DFT results

compound & space group & method & result \\
\hline
monoclinic TlFe$_{2}$Cl$_{6}$ (thallium iron chloride) & C2 & r²SCAN+U+rVV10 & pressure derivative of the band gap -22.1 meV/GPa; computed derivative of the band gap with respect to ln V 0.28 eV; computed hydrostatic deformation potential of the lowest direct gap (dE/d ln V) 0.25 eV; d(log moment)/d(log volume) 0.03; hydrostatic bulk modulus 12.5 GPa \\
Ca6Ge2O & P21/c & r2SCAN meta-GGA & pressure derivative of the band gap -2.5 meV/GPa; computed derivative of the band gap with respect to ln V 0.09 eV; computed hydrostatic deformation potential of the lowest direct gap (dE/d ln V) -3.81 eV; hydrostatic bulk modulus 34.2 GPa \\
monoclinic C$_{8}$H$_{14}$N$_{4}$O$_{4}$S$_{2}$Zn & C2/c & r²SCAN+rVV10 & pressure derivative of the band gap -36.7 meV/GPa; computed derivative of the band gap with respect to ln V 0.48 eV; computed hydrostatic deformation potential of the lowest direct gap (dE/d ln V) 0.34 eV; hydrostatic bulk modulus 13.1 GPa \\
orthorhombic PbZn$_{2}$(BO$_{3}$)$_{2}$ & Pccn & r2SCAN meta-GGA & pressure derivative of the band gap -11.0 meV/GPa; computed derivative of the band gap with respect to ln V 0.52 eV; computed hydrostatic deformation potential of the lowest direct gap (dE/d ln V) 0.52 eV; hydrostatic bulk modulus 47.2 GPa \\
Li3GaF6 & Pna21 & r2SCAN meta-GGA & pressure derivative of the band gap 68.9 meV/GPa; computed derivative of the band gap with respect to ln V -4.33 eV; computed hydrostatic deformation potential of the lowest direct gap (dE/d ln V) -4.33 eV; hydrostatic bulk modulus 62.8 GPa \\
tetragonal Ta$_{2}$WO$_{6}$ (tantalum tungsten oxide) & P4$_{2}$/mnm & r²SCAN+U & pressure derivative of the band gap 4.1 meV/GPa; computed derivative of the band gap with respect to ln V -0.97 eV; computed hydrostatic deformation potential of the lowest direct gap (dE/d ln V) -1.89 eV; d(log moment)/d(log volume) 0.70; hydrostatic bulk modulus 238 GPa \\
AgC2N2H4S & P-1 & r²SCAN+rVV10 & pressure derivative of the band gap 10.1 meV/GPa; computed derivative of the band gap with respect to ln V -0.22 eV; computed hydrostatic deformation potential of the lowest direct gap (dE/d ln V) 0.48 eV; hydrostatic bulk modulus 21.6 GPa \\
monoclinic C$_{20}$H$_{22}$O$_{6}$ & C2 & r²SCAN+rVV10 & pressure derivative of the band gap -106 meV/GPa; computed derivative of the band gap with respect to ln V 1.57 eV; computed hydrostatic deformation potential of the lowest direct gap (dE/d ln V) 1.25 eV; hydrostatic bulk modulus 14.9 GPa \\